## Mg9W12(OH)2S24Br16 (space group P3), (0001) surface
r2SCAN meta-GGA results
surface energy: 0.02 J/m2